DFT results

ωB97M-V//ωB97X-D3(BJ) run on gaseous TiCl3(NH2), name: amidotrichlorotitanium finished: Ti 3d component of the MO hosting the attached electron after geometry relaxation of the anion = 77 %, Cl 3p component of the MO hosting the attached electron after geometry relaxation of the anion = 13 %, weight of the relaxed anion's excess-electron orbital outside the span of the occupied free-atom shells = 8 %, RMS orbital radius of the additional electron in the relaxed negative ion = 1.3 Å
ωB97M-V//ωB97X-D3(BJ) run on gaseous TiCp2Cl2, name: dichlorobis(cyclopentadienyl)titanium finished: Ti 3d component of the MO hosting the attached electron after geometry relaxation of the anion = 79 %, Cl 3p component of the MO hosting the attached electron after geometry relaxation of the anion = 10 %, C 2p component of the MO hosting the attached electron after geometry relaxation of the anion = 5 %, weight of the relaxed anion's excess-electron orbital outside the span of the occupied free-atom shells = 5 %, RMS orbital radius of the additional electron in the relaxed negative ion = 1.4 Å
ωB97M-V//ωB97X-D3(BJ) run on gaseous TiF3(NH2), name: amidotrifluorotitanium finished: Ti 3d component of the MO hosting the attached electron after geometry relaxation of the anion = 77 %, F 2p component of the MO hosting the attached electron after geometry relaxation of the anion = 10 %, weight of the relaxed anion's excess-electron orbital outside the span of the occupied free-atom shells = 10 %, RMS orbital radius of the additional electron in the relaxed negative ion = 1.1 Å
ωB97M-V//ωB97X-D3(BJ) run on gaseous Ti(NEtMe)3, name: tris(ethylmethylamido)titanium finished: Ti 3d component of the MO hosting the attached electron after geometry relaxation of the anion = 88 %, Ti 4s component of the MO hosting the attached electron after geometry relaxation of the anion = 4 %, RMS orbital radius of the additional electron in the relaxed negative ion = 1.3 Å
ωB97M-V//ωB97X-D3(BJ) run on gaseous TiCl4(NMe3), name: tetrachloro(trimethylamine)titanium finished: Ti 3d component of the MO hosting the attached electron after geometry relaxation of the anion = 77 %, Cl 3p component of the MO hosting the attached electron after geometry relaxation of the anion = 16 %, weight of the relaxed anion's excess-electron orbital outside the span of the occupied free-atom shells = 7 %, RMS orbital radius of the additional electron in the relaxed negative ion = 1.3 Å
ωB97M-V//ωB97X-D3(BJ) run on gaseous TiBr2, name: titanium dibromide (remark: a ground state's spin is unsure) finished: Ti 3d component of the MO hosting the attached electron after geometry relaxation of the anion = 94 %, RMS orbital radius of the additional electron in the relaxed negative ion = 1.2 Å
ωB97M-V//ωB97X-D3(BJ) run on gaseous TiF4(PMe3), name: tetrafluoro(trimethylphosphine)titanium finished: Ti 3d component of the MO hosting the attached electron after geometry relaxation of the anion = 77 %, F 2p component of the MO hosting the attached electron after geometry relaxation of the anion = 13 %, weight of the relaxed anion's excess-electron orbital outside the span of the occupied free-atom shells = 9 %, RMS orbital radius of the additional electron in the relaxed negative ion = 1.1 Å
ωB97M-V//ωB97X-D3(BJ) run on gaseous TiH4, name: titanium tetrahydride finished: Ti 3d component of the MO hosting the attached electron after geometry relaxation of the anion = 95 %, weight of the relaxed anion's excess-electron orbital outside the span of the occupied free-atom shells = 5 %, RMS orbital radius of the additional electron in the relaxed negative ion = 1.0 Å
ωB97M-V//ωB97X-D3(BJ) run on gaseous TiCl4(OH2), name: aquatetrachlorotitanium finished: Ti 3d component of the MO hosting the attached electron after geometry relaxation of the anion = 76 %, Cl 3p component of the MO hosting the attached electron after geometry relaxation of the anion = 16 %, weight of the relaxed anion's excess-electron orbital outside the span of the occupied free-atom shells = 8 %, RMS orbital radius of the additional electron in the relaxed negative ion = 1.3 Å
ωB97M-V//ωB97X-D3(BJ) run on gaseous TiCp(OMe)2, name: (cyclopentadienyl)dimethoxotitanium (remark: a ground state's spin is unsure; more diffuse functions might bind the anion more; the ion is at best metastable) finished: Ti 3d component of the MO hosting the attached electron after geometry relaxation of the anion = 76 %, Ti 4s component of the MO hosting the attached electron after geometry relaxation of the anion = 14 %, C 2p component of the MO hosting the attached electron after geometry relaxation of the anion = 6 %, RMS orbital radius of the additional electron in the relaxed negative ion = 1.6 Å
ωB97M-V//ωB97X-D3(BJ) run on gaseous TiCl3(NHtBu), name: (tert-butylamido)trichlorotitanium finished: Ti 3d component of the MO hosting the attached electron after geometry relaxation of the anion = 78 %, Cl 3p component of the MO hosting the attached electron after geometry relaxation of the anion = 12 %, weight of the relaxed anion's excess-electron orbital outside the span of the occupied free-atom shells = 8 %, RMS orbital radius of the additional electron in the relaxed negative ion = 1.3 Å
ωB97M-V//ωB97X-D3(BJ) run on gaseous Ti(OH)3, name: trihydroxotitanium finished: Ti 3d component of the MO hosting the attached electron after geometry relaxation of the anion = 61 %, Ti 4s component of the MO hosting the attached electron after geometry relaxation of the anion = 30 %, weight of the relaxed anion's excess-electron orbital outside the span of the occupied free-atom shells = 5 %, RMS orbital radius of the additional electron in the relaxed negative ion = 1.8 Å
ωB97M-V//ωB97X-D3(BJ) run on gaseous TiF2(NMe2), name: (dimethylamido)difluorotitanium (remark: a ground state's spin is unsure) finished: Ti 3d component of the MO hosting the attached electron after geometry relaxation of the anion = 91 %, weight of the relaxed anion's excess-electron orbital outside the span of the occupied free-atom shells = 5 %, RMS orbital radius of the additional electron in the relaxed negative ion = 1.1 Å
ωB97M-V//ωB97X-D3(BJ) run on gaseous Ti(NCO)(OMe)3, name: (isocyanato)trimethoxotitanium finished: Ti 3d component of the MO hosting the attached electron after geometry relaxation of the anion = 79 %, O 2p component of the MO hosting the attached electron after geometry relaxation of the anion = 7 %, weight of the relaxed anion's excess-electron orbital outside the span of the occupied free-atom shells = 8 %, RMS orbital radius of the additional electron in the relaxed negative ion = 1.3 Å
ωB97M-V//ωB97X-D3(BJ) run on gaseous TiCl3(OAc), name: (acetato)trichlorotitanium finished: Ti 3d component of the MO hosting the attached electron after geometry relaxation of the anion = 75 %, Cl 3p component of the MO hosting the attached electron after geometry relaxation of the anion = 15 %, weight of the relaxed anion's excess-electron orbital outside the span of the occupied free-atom shells = 8 %, RMS orbital radius of the additional electron in the relaxed negative ion = 1.3 Å
ωB97M-V//ωB97X-D3(BJ) run on gaseous TiCpF2, name: (cyclopentadienyl)difluorotitanium (remark: a ground state's spin is unsure) finished: Ti 3d component of the MO hosting the attached electron after geometry relaxation of the anion = 80 %, C 2p component of the MO hosting the attached electron after geometry relaxation of the anion = 8 %, F 2p component of the MO hosting the attached electron after geometry relaxation of the anion = 7 %, weight of the relaxed anion's excess-electron orbital outside the span of the occupied free-atom shells = 5 %, RMS orbital radius of the additional electron in the relaxed negative ion = 1.3 Å
ωB97M-V//ωB97X-D3(BJ) run on gaseous Ti(SiMe3)Cl3, name: trichloro(trimethylsilyl)titanium finished: Ti 3d component of the MO hosting the attached electron after geometry relaxation of the anion = 83 %, Cl 3p component of the MO hosting the attached electron after geometry relaxation of the anion = 10 %, weight of the relaxed anion's excess-electron orbital outside the span of the occupied free-atom shells = 6 %, RMS orbital radius of the additional electron in the relaxed negative ion = 1.2 Å
ωB97M-V//ωB97X-D3(BJ) run on gaseous TiH3Cl, name: chlorotrihydridotitanium finished: Ti 3d component of the MO hosting the attached electron after geometry relaxation of the anion = 91 %, weight of the relaxed anion's excess-electron orbital outside the span of the occupied free-atom shells = 6 %, RMS orbital radius of the additional electron in the relaxed negative ion = 1.1 Å
ωB97M-V//ωB97X-D3(BJ) run on gaseous TiF4(OMe2), name: (dimethyl ether)tetrafluorotitanium finished: Ti 3d component of the MO hosting the attached electron after geometry relaxation of the anion = 75 %, F 2p component of the MO hosting the attached electron after geometry relaxation of the anion = 14 %, weight of the relaxed anion's excess-electron orbital outside the span of the occupied free-atom shells = 11 %, RMS orbital radius of the additional electron in the relaxed negative ion = 1.1 Å
ωB97M-V//ωB97X-D3(BJ) run on gaseous TiCl(OMe)3, name: chlorotrimethoxotitanium finished: Ti 3d component of the MO hosting the attached electron after geometry relaxation of the anion = 79 %, O 2p component of the MO hosting the attached electron after geometry relaxation of the anion = 5 %, Cl 3p component of the MO hosting the attached electron after geometry relaxation of the anion = 5 %, weight of the relaxed anion's excess-electron orbital outside the span of the occupied free-atom shells = 9 %, RMS orbital radius of the additional electron in the relaxed negative ion = 1.2 Å
ωB97M-V//ωB97X-D3(BJ) run on gaseous TiCl2(OMe)2, name: dichlorodimethoxotitanium finished: Ti 3d component of the MO hosting the attached electron after geometry relaxation of the anion = 76 %, Cl 3p component of the MO hosting the attached electron after geometry relaxation of the anion = 12 %, weight of the relaxed anion's excess-electron orbital outside the span of the occupied free-atom shells = 9 %, RMS orbital radius of the additional electron in the relaxed negative ion = 1.3 Å
ωB97M-V//ωB97X-D3(BJ) run on gaseous TiCpBr2, name: dibromo(cyclopentadienyl)titanium finished: Ti 3d component of the MO hosting the attached electron after geometry relaxation of the anion = 82 %, Br 4p component of the MO hosting the attached electron after geometry relaxation of the anion = 8 %, C 2p component of the MO hosting the attached electron after geometry relaxation of the anion = 5 %, weight of the relaxed anion's excess-electron orbital outside the span of the occupied free-atom shells = 5 %, RMS orbital radius of the additional electron in the relaxed negative ion = 1.4 Å
ωB97M-V//ωB97X-D3(BJ) run on gaseous Ti(OMe)3(SMe), name: (methanethiolato)trimethoxotitanium finished: Ti 3d component of the MO hosting the attached electron after geometry relaxation of the anion = 82 %, O 2p component of the MO hosting the attached electron after geometry relaxation of the anion = 5 %, weight of the relaxed anion's excess-electron orbital outside the span of the occupied free-atom shells = 8 %, RMS orbital radius of the additional electron in the relaxed negative ion = 1.2 Å
ωB97M-V//ωB97X-D3(BJ) run on gaseous TiCl3(NCO), name: trichloro(isocyanato)titanium finished: Ti 3d component of the MO hosting the attached electron after geometry relaxation of the anion = 72 %, Cl 3p component of the MO hosting the attached electron after geometry relaxation of the anion = 14 %, weight of the relaxed anion's excess-electron orbital outside the span of the occupied free-atom shells = 8 %, RMS orbital radius of the additional electron in the relaxed negative ion = 1.4 Å
ωB97M-V//ωB97X-D3(BJ) run on gaseous TiCl4, name: titanium tetrachloride finished: Ti 3d component of the MO hosting the attached electron after geometry relaxation of the anion = 72 %, Cl 3p component of the MO hosting the attached electron after geometry relaxation of the anion = 19 %, weight of the relaxed anion's excess-electron orbital outside the span of the occupied free-atom shells = 9 %, RMS orbital radius of the additional electron in the relaxed negative ion = 1.3 Å
ωB97M-V//ωB97X-D3(BJ) run on gaseous Ti(MeCp)Cl3, name: trichloro(methylcyclopentadienyl)titanium finished: Ti 3d component of the MO hosting the attached electron after geometry relaxation of the anion = 74 %, Cl 3p component of the MO hosting the attached electron after geometry relaxation of the anion = 15 %, C 2p component of the MO hosting the attached electron after geometry relaxation of the anion = 4 %, weight of the relaxed anion's excess-electron orbital outside the span of the occupied free-atom shells = 7 %, RMS orbital radius of the additional electron in the relaxed negative ion = 1.4 Å
ωB97M-V//ωB97X-D3(BJ) run on gaseous TiCl4(PH3), name: tetrachloro(phosphine)titanium finished: Ti 3d component of the MO hosting the attached electron after geometry relaxation of the anion = 75 %, Cl 3p component of the MO hosting the attached electron after geometry relaxation of the anion = 17 %, weight of the relaxed anion's excess-electron orbital outside the span of the occupied free-atom shells = 8 %, RMS orbital radius of the additional electron in the relaxed negative ion = 1.3 Å
ωB97M-V//ωB97X-D3(BJ) run on gaseous TiCl3(NC4H8), name: trichloro(pyrrolidino)titanium finished: Ti 3d component of the MO hosting the attached electron after geometry relaxation of the anion = 79 %, Cl 3p component of the MO hosting the attached electron after geometry relaxation of the anion = 12 %, weight of the relaxed anion's excess-electron orbital outside the span of the occupied free-atom shells = 8 %, RMS orbital radius of the additional electron in the relaxed negative ion = 1.3 Å
ωB97M-V//ωB97X-D3(BJ) run on gaseous Ti(SiCl3)Cl3, name: trichloro(trichlorosilyl)titanium finished: Ti 3d component of the MO hosting the attached electron after geometry relaxation of the anion = 80 %, Cl 3p component of the MO hosting the attached electron after geometry relaxation of the anion = 14 %, weight of the relaxed anion's excess-electron orbital outside the span of the occupied free-atom shells = 7 %, RMS orbital radius of the additional electron in the relaxed negative ion = 1.3 Å
ωB97M-V//ωB97X-D3(BJ) run on gaseous TiCl2(NEtMe), name: dichloro(ethylmethylamido)titanium finished: Ti 3d component of the MO hosting the attached electron after geometry relaxation of the anion = 91 %, weight of the relaxed anion's excess-electron orbital outside the span of the occupied free-atom shells = 4 %, RMS orbital radius of the additional electron in the relaxed negative ion = 1.2 Å
ωB97M-V//ωB97X-D3(BJ) run on gaseous TiF4(SMe2), name: (dimethyl sulfide)tetrafluorotitanium finished: Ti 3d component of the MO hosting the attached electron after geometry relaxation of the anion = 76 %, F 2p component of the MO hosting the attached electron after geometry relaxation of the anion = 13 %, weight of the relaxed anion's excess-electron orbital outside the span of the occupied free-atom shells = 10 %, RMS orbital radius of the additional electron in the relaxed negative ion = 1.1 Å
ωB97M-V//ωB97X-D3(BJ) run on gaseous Ti(NH2)3(NMe2), name: triamido(dimethylamido)titanium finished: Ti 3d component of the MO hosting the attached electron after geometry relaxation of the anion = 88 %, H 1s component of the MO hosting the attached electron after geometry relaxation of the anion = 6 %, weight of the relaxed anion's excess-electron orbital outside the span of the occupied free-atom shells = 5 %, RMS orbital radius of the additional electron in the relaxed negative ion = 1.1 Å